Calculated properties

ωB97M-V/SMD//B3LYP-D4 with no outer waters gives the aqueous conversion of [Hf(C5H9NO2)(OH)4(H2O)] (octahedral, singlet, ligand bound by 1 carboxyl O, protonated at amine N) to [Hf(C5H8NO2)(OH)3(H2O)2] (pentagonal bipyramidal, singlet, ligand bound by 1 amine N and 1 carboxyl O) (balanced by liquid water; ligand, in any protonation state: L-prolinate) (remark: not checked against measurements) a ΔG° at 25 °C of 11.4 kJ mol⁻¹.

r²SCAN-D4/SMD//B3LYP-D4 with no outer waters gives the aqueous conversion of [Hf(C3H4O3)(OH)4]²⁻ (distorted octahedral, singlet, ligand bound by 1 alcohol O and 1 carboxyl O) to [Hf(C3H5O3)(OH)5]²⁻ (octahedral, singlet, ligand bound by 1 carboxyl O, protonated at alcohol O) (balanced by liquid water; ligand, in any protonation state: L-lactate) (remark: not checked against measurements) a ΔG° at 25 °C of 28.4 kJ mol⁻¹.

LC-ωPBE-D3(BJ)/SMD//B3LYP-D4 with no outer waters gives the aqueous conversion of [Mn(C2H3O2)2(H2O)3] (distorted octahedral, sextet, ligand bound by 3 carboxyl O) to [Mn(C2H3O2)2(H2O)4] (octahedral, sextet, ligand bound by 2 carboxyl O) (balanced by liquid water; ligand, in any protonation state: acetate) (remark: not checked against measurements) a ΔG° at 25 °C of 9.2 kJ mol⁻¹.

LC-ωPBE-D3(BJ)/SMD//B3LYP-D4 with no outer waters gives the aqueous conversion of [VF3(OH)(H2O)2]⁻ (distorted octahedral, triplet) to [VF3(OH)(H2O)]⁻ (trigonal bipyramidal, triplet) (balanced by liquid water) (remark: not checked against measurements) a ΔG° at 25 °C of -9.9 kJ mol⁻¹.

r²SCAN-D4/SMD//B3LYP-D4 with no outer waters predicts that the aqueous conversion of [Zn(C6H5N3)2(H2O)4]²⁺ (octahedral, singlet, ligand bound by 2 ring N, protonated at ring N ×2) to [Zn(C6H5N3)2(H2O)2]²⁺ (tetrahedral, singlet, ligand bound by 2 ring N, protonated at ring N ×2) (balanced by liquid water; ligand, in any protonation state: benzotriazole) (remark: not checked against measurements) has a ΔG° at 25 °C of 19.5 kJ mol⁻¹.

PBE0-D3(BJ)/SMD//B3LYP-D4 with no outer waters gives the aqueous conversion of [Hf(C5H7NO4)(OH)2(H2O)2] (distorted pentagonal bipyramidal, singlet, ligand bound by 1 amine N and 2 carboxyl O) to [Hf(C5H7NO4)(OH)2(H2O)] (octahedral, singlet, ligand bound by 1 amine N and 2 carboxyl O) (balanced by liquid water; ligand, in any protonation state: L-glutamate) (remark: not checked against measurements) a ΔG° at 25 °C of -8.5 kJ mol⁻¹.

PBE0-D3(BJ)/SMD//B3LYP-D4 with no outer waters gives the aqueous conversion of [As(C4H2O6)(OH)3]²⁻ (octahedral, singlet, ligand bound by 2 alcohol O and 1 carboxyl O) to [AsO(C4H3O6)(OH)2]²⁻ (trigonal bipyramidal, singlet, ligand bound by 1 alcohol O and 1 carboxyl O, protonated at alcohol O) (balanced by liquid water; ligand, in any protonation state: L-tartrate) (remark: not checked against measurements) a ΔG° at 25 °C of 8.8 kJ mol⁻¹.

r²SCAN-D4/SMD//B3LYP-D4 with no outer waters predicts that the aqueous conversion of [Pt(C2H6NO)(OH)3(H2O)] (octahedral, singlet, ligand bound by 1 alcohol O and 1 amine N) to [Pt(C2H7NO)(OH)4] (octahedral, singlet, ligand bound by 1 alcohol OH and 1 amine N, protonated at coordinated alcohol O) (balanced by liquid water; ligand, in any protonation state: ethanolamine) (remark: not checked against measurements) has a ΔG° at 25 °C of 11.0 kJ mol⁻¹.

ωB97M-V/SMD//B3LYP-D4 with 12 explicit outer waters and a learned potential's vibrations predicts that the aqueous conversion of [Sc(C2H5O7P2)(H2O)4] (pentagonal bipyramidal, singlet, ligand bound by 3 phosphoryl O, protonated at alcohol O and phosphoryl O) to [Sc(C2H5O7P2)(H2O)6] (square antiprismatic, singlet, ligand bound by 2 phosphoryl O, protonated at alcohol O and phosphoryl O) (balanced by liquid water; ligand, in any protonation state: 1-hydroxyethane-1,1-diphosphonate) (remark: not checked against measurements; unsure by about 10 kJ/mol) has a ΔG° at 25 °C of 15.0 kJ mol⁻¹.

r²SCAN-D4/SMD//B3LYP-D4 with no outer waters predicts that the aqueous conversion of [Hf(C2H3O2)2(OH)3(H2O)]⁻ (pentagonal bipyramidal, singlet, ligand bound by 3 carboxyl O) to [Hf(C2H3O2)2(OH)3(H2O)]⁻ (octahedral, singlet, ligand bound by 2 carboxyl O) (ligand, in any protonation state: acetate) (remark: not checked against measurements) has a ΔG° at 25 °C of -6.0 kJ mol⁻¹.

PBE0-D3(BJ)/SMD//B3LYP-D4 with no outer waters gives the aqueous conversion of [CrO3(C2H4O2)] (tetrahedral, singlet, ligand bound by 1 carboxyl O, protonated at carboxyl O) to [CrO2(C2H3O2)(OH)] (trigonal bipyramidal, singlet, ligand bound by 2 carboxyl O) (balanced by liquid water; ligand, in any protonation state: acetate) (remark: not checked against measurements) a ΔG° at 25 °C of 12.1 kJ mol⁻¹.

PBE0-D3(BJ)/SMD//B3LYP-D4 with no outer waters gives the aqueous conversion of [Sn(C2H3N3)2(H2O)3]²⁺ (roughly square pyramidal, singlet, ligand bound by 2 ring N, protonated at ring N ×2) to [Sn(C2H3N3)2(H2O)]²⁺ (trigonal pyramidal, singlet, ligand bound by 2 ring N, protonated at ring N ×2) (balanced by liquid water; ligand, in any protonation state: 1,2,4-triazole) (remark: not checked against measurements) a ΔG° at 25 °C of -2.9 kJ mol⁻¹.

r²SCAN-D4/SMD//B3LYP-D4 with no outer waters predicts that the aqueous conversion of [Ba(C2H6O7P2)(H2O)7] (tricapped trigonal prismatic, singlet, ligand bound by 2 phosphoryl O, protonated at alcohol O and phosphoryl O ×2) to [Ba(C2H6O7P2)(H2O)5] (dodecahedral, singlet, ligand bound by 1 alcohol OH and 2 phosphoryl O, protonated at coordinated alcohol O and phosphoryl O ×2) (balanced by liquid water; ligand, in any protonation state: 1-hydroxyethane-1,1-diphosphonate) (remark: not checked against measurements) has a ΔG° at 25 °C of -9.9 kJ mol⁻¹.

r²SCAN-D4/SMD//B3LYP-D4 with no outer waters gives the aqueous conversion of [Co(C2O4)2(H2O)2]⁻ (octahedral, singlet, ligand bound by 4 carboxyl O) to [Co(C2O4)2(H2O)2]⁻ (octahedral, quintet, ligand bound by 4 carboxyl O) (ligand, in any protonation state: oxalate) (remark: not checked against measurements) a ΔG° at 25 °C of 52.2 kJ mol⁻¹.

r²SCAN-D4/SMD//B3LYP-D4 with no outer waters predicts that the aqueous conversion of [Bi(C2O4)2(H2O)3]⁻ (distorted pentagonal bipyramidal, singlet, ligand bound by 4 carboxyl O) to [Bi(C2O4)2(H2O)]⁻ (square pyramidal, singlet, ligand bound by 4 carboxyl O) (balanced by liquid water; ligand, in any protonation state: oxalate) (remark: not checked against measurements) has a ΔG° at 25 °C of -8.0 kJ mol⁻¹.

ωB97M-V/SMD//B3LYP-D4 with no outer waters predicts that the aqueous conversion of [BaF(H2O)7]⁺ (distorted dodecahedral, singlet) to [BaF(H2O)6]⁺ (pentagonal bipyramidal, singlet) (reaction balanced with liquid water) (remark: not checked against measurements) has a ΔG° at 25 °C of -6.3 kJ mol⁻¹.

LC-ωPBE-D3(BJ)/SMD//B3LYP-D4 with no outer waters gives the aqueous conversion of [Pb(HPO4)(H2O)4] (roughly square pyramidal, singlet, ligand bound by 1 phosphoryl O, protonated at phosphoryl O) to [Pb(HPO4)(H2O)2] (trigonal pyramidal, singlet, ligand bound by 1 phosphoryl O, protonated at phosphoryl O) (balanced by liquid water; ligand, in any protonation state: phosphate) (remark: not checked against measurements) a ΔG° at 25 °C of -24.5 kJ mol⁻¹.

r²SCAN-D4/SMD//B3LYP-D4 with no outer waters gives the aqueous conversion of [RuO(C3H2O4)(H2O)3] (octahedral, triplet, ligand bound by 2 carboxyl O) to [Ru(C3H2O4)(OH)2(H2O)] (trigonal bipyramidal, singlet, ligand bound by 2 carboxyl O) (balanced by liquid water; ligand, in any protonation state: malonate) (remark: not checked against measurements) a ΔG° at 25 °C of 26.5 kJ mol⁻¹.

LC-ωPBE-D3(BJ)/SMD//B3LYP-D4 with no outer waters predicts that the aqueous conversion of [Ce(C9H6NO)(H2O)6]²⁺ (square antiprismatic, doublet, ligand bound by 1 phenolic O and 1 ring N) to [Ce(C9H6NO)(H2O)7]²⁺ (dodecahedral, doublet, ligand bound by 1 phenolic O) (balanced by liquid water; ligand, in any protonation state: 8-hydroxyquinolinate) (remark: not checked against measurements) has a ΔG° at 25 °C of 22.9 kJ mol⁻¹.

ωB97M-V/SMD//B3LYP-D4 with no outer waters gives the aqueous conversion of [Ni(HO2)(H2O)5]²⁺ (octahedral, quartet, ligand bound by 1 O, protonated at O) to [Ni(HO2)(H2O)5]²⁺ (octahedral, doublet, ligand bound by 1 O, protonated at O) (ligand, in any protonation state: peroxide) (remark: not checked against measurements; a ligand is largely a radical, so the oxidation state is only formal) a ΔG° at 25 °C of 8.1 kJ mol⁻¹.

LC-ωPBE-D3(BJ)/SMD//B3LYP-D4 with no outer waters predicts that the aqueous conversion of [Ta(C3H4O3)(OH)4]⁻ (distorted octahedral, singlet, ligand bound by 1 alcohol O and 1 carboxyl O) to [TaO(C3H4O3)(OH)2]⁻ (square pyramidal, singlet, ligand bound by 1 alcohol O and 1 carboxyl O) (balanced by liquid water; ligand, in any protonation state: L-lactate) (remark: not checked against measurements) has a ΔG° at 25 °C of 12.5 kJ mol⁻¹.

ωB97M-V/SMD//B3LYP-D4 with no outer waters predicts that the aqueous conversion of [Fe(CH2N5)2(H2O)4] (octahedral, quintet, ligand bound by 2 ring N) to [Fe(CH2N5)(CH3N5)(OH)(H2O)2] (trigonal bipyramidal, quintet, ligand bound by 2 ring N, protonated at ring N) (balanced by liquid water; ligand, in any protonation state: 5-aminotetrazolate) (remark: not checked against measurements) has a ΔG° at 25 °C of 18.5 kJ mol⁻¹.

LC-ωPBE-D3(BJ)/SMD//B3LYP-D4 with no outer waters gives the aqueous conversion of [Ru(H2PO4)(OH)3(H2O)2] (octahedral, triplet, ligand bound by 1 phosphoryl O, protonated at phosphoryl O ×2) to [Ru(H2PO4)(OH)3(H2O)] (trigonal bipyramidal, singlet, ligand bound by 1 phosphoryl O, protonated at phosphoryl O ×2) (balanced by liquid water; ligand, in any protonation state: phosphate) (remark: not checked against measurements) a ΔG° at 25 °C of 5.6 kJ mol⁻¹.

ωB97M-V/SMD//B3LYP-D4 with no outer waters predicts that the aqueous conversion of [WO2(H2PO4)2(OH)(H2O)]⁻ (distorted octahedral, singlet, ligand bound by 2 phosphoryl O, protonated at phosphoryl O ×4) to [WO(HPO4)(H2PO4)(OH)2]⁻ (octahedral, singlet, ligand bound by 3 phosphoryl O, protonated at phosphoryl O ×3) (balanced by liquid water; ligand, in any protonation state: phosphate) (remark: not checked against measurements) has a ΔG° at 25 °C of 24.5 kJ mol⁻¹.

ωB97M-V/SMD//B3LYP-D4 with 12 explicit outer waters and a learned potential's vibrations predicts that the aqueous conversion of [In(C2HO4)(H2O)5]²⁺ (octahedral, singlet, ligand bound by 1 carboxyl O, protonated at carboxyl O) to [In(C2HO4)(H2O)6]²⁺ (capped trigonal prismatic, singlet, ligand bound by 1 carboxyl O, protonated at carboxyl O) (balanced by liquid water; ligand, in any protonation state: oxalate) (remark: not checked against measurements; unsure by about 10 kJ/mol) has a ΔG° at 25 °C of 12.0 kJ mol⁻¹.

r²SCAN-D4/SMD//B3LYP-D4 with no outer waters predicts that the aqueous conversion of [Cd(C2H4NO2)(OH)(H2O)4] (octahedral, singlet, ligand bound by 1 amine N) to [Cd(C2H4NO2)(OH)(H2O)2] (trigonal bipyramidal, singlet, ligand bound by 1 amine N and 1 carboxyl O) (balanced by liquid water; ligand, in any protonation state: glycinate) (remark: not checked against measurements) has a ΔG° at 25 °C of -19.5 kJ mol⁻¹.

PBE0-D3(BJ)/SMD//B3LYP-D4 with no outer waters predicts that the aqueous conversion of [MoO2(C4H4O5)(OH)(H2O)]⁻ (distorted octahedral, singlet, ligand bound by 1 alcohol O and 1 carboxyl O, protonated at carboxyl O) to [MoO2(C4H4O5)(OH)]⁻ (octahedral, singlet, ligand bound by 1 alcohol O and 2 carboxyl O, protonated at carboxyl O) (balanced by liquid water; ligand, in any protonation state: L-malate) (remark: not checked against measurements) has a ΔG° at 25 °C of -9.1 kJ mol⁻¹.

PBE0-D3(BJ)/SMD//B3LYP-D4 with no outer waters gives the aqueous conversion of [As(H2PO4)2(OH)4]⁻ (octahedral, singlet, ligand bound by 2 phosphoryl O, protonated at phosphoryl O ×4) to [As(HPO4)(H2PO4)(OH)3]⁻ (trigonal bipyramidal, singlet, ligand bound by 2 phosphoryl O, protonated at phosphoryl O ×3) (balanced by liquid water; ligand, in any protonation state: phosphate) (remark: not checked against measurements) a ΔG° at 25 °C of 14.2 kJ mol⁻¹.

PBE0-D3(BJ)/SMD//B3LYP-D4 with no outer waters gives the aqueous conversion of [Zr(H3SiO4)2(OH)3(H2O)]⁻ (distorted octahedral, singlet, ligand bound by 2 O, protonated at O ×6) to [Zr(H3SiO4)2(OH)3(H2O)]⁻ (octahedral, singlet, ligand bound by 2 O, protonated at O ×6) (ligand, in any protonation state: silicate) (remark: not checked against measurements) a ΔG° at 25 °C of -8.4 kJ mol⁻¹.

PBE0-D3(BJ)/SMD//B3LYP-D4 with no outer waters gives the aqueous conversion of [Ca(SO4)(H2O)7] (square antiprismatic, singlet, ligand bound by 1 sulfuryl O) to [Ca(SO4)(H2O)5] (pentagonal bipyramidal, singlet, ligand bound by 2 sulfuryl O) (balanced by liquid water; ligand, in any protonation state: sulfate) (remark: not checked against measurements) a ΔG° at 25 °C of -14.5 kJ mol⁻¹.

ωB97M-V/SMD//B3LYP-D4 with no outer waters predicts that the aqueous conversion of [Hf(C4H4O5)(H2O)5]²⁺ (dodecahedral, singlet, ligand bound by 1 alcohol O and 2 carboxyl O, protonated at carboxyl O) to [Hf(C4H4O5)(H2O)6]²⁺ (dodecahedral, singlet, ligand bound by 1 alcohol O and 1 carboxyl O, protonated at carboxyl O) (balanced by liquid water; ligand, in any protonation state: L-malate) (remark: not checked against measurements) has a ΔG° at 25 °C of 5.8 kJ mol⁻¹.

LC-ωPBE-D3(BJ)/SMD//B3LYP-D4 with no outer waters gives the aqueous conversion of [Fe(C2H4NO2)2(H2O)2] (octahedral, quintet, ligand bound by 2 amine N and 2 carboxyl O) to [Fe(C2H4NO2)2(H2O)] (trigonal bipyramidal, quintet, ligand bound by 2 amine N and 2 carboxyl O) (balanced by liquid water; ligand, in any protonation state: glycinate) (remark: not checked against measurements) a ΔG° at 25 °C of -2.5 kJ mol⁻¹.